DFT results

Q: What does DFT-r2SCAN give for interstitial C at the coincidence interface of RuAl(110) with Si-terminated 3C-SiC(111) (most stable interstitial site, solute density one per 1.64 nm², cells matched 13:20 at the surfaces, in-plane twist 16.1°, SiC strains 0.8% and -1.3%) (remark: not checked against measurements; an idealized interface, with no sites tried inside the SiC; the host has moments that may be an artifact)?
A: The segregation energy from the RuAl lattice interior, interstitial reference site (negative = stable segregation) is -0.17 eV.

Q: What does DFT-r2SCAN give for C_i at the RuAl(110)/Ti(0001) CSL interface (one solute atom per 1.26 nm², with Ti strained -2.2% and -4.2% to fit a 10:18 surface-cell match at 5.3° rotation) (remark: not checked against measurements; an idealized interface, with no sites tried inside the Ti)?
A: The ΔE_seg for the preferred segregation site, vs an interstitial site in bulk RuAl (<0 = bound) is -1.59 eV.

Q: What does DFT-r2SCAN give for interstitial C at the Σ7 (321)[-111] symmetric tilt grain boundary in CsCl-type RuAl (preferred interstitial site, areal solute density 1/1.00 nm⁻²) (remark: not checked against measurements)?
A: The segregation energy from the RuAl lattice interior, interstitial reference site (negative = stable segregation) is -1.19 eV.

Task: estimate the DFT-r2SCAN result for interstitial F segregated to the RuAl(110)/TiN(111) interface with Ti termination of the TiN (1 solute per 1.64 nm², 13:21 surface unit cell match, twist angle 11.3°, TiN strain 1.7% and -1.2%) (remark: not checked against measurements; an idealized interface, with no sites tried inside the TiN).
Answer: ΔE_seg for the preferred segregation site, vs an interstitial site in bulk RuAl (<0 = bound) -3.05 eV

Task: estimate the DFT-r2SCAN result for interstitial F at the metastable form of the coincidence interface of RuAl(110) with O-terminated α-quartz SiO2(0001) (most stable interstitial site, solute density one per 1.26 nm², cells matched 10:6 at the surfaces, in-plane twist 0°, SiO2 strains 1.1% and -1%) (remark: not checked against measurements; an idealized interface, with no sites tried inside the SiO2; the partner has distorted; the clean interface may be only metastable; may not be fully relaxed; the host has moments that may be an artifact; the interface was relaxed in a higher electronic state).
Answer: segregation energy from the RuAl lattice interior, interstitial reference site (negative = stable segregation) -5.26 eV